| formula | symmetry | theory | heat of formation [eV atom⁻¹] |
|---|---|---|---|
| KInO2 | P63/mmc | HSE06 | -1.59 |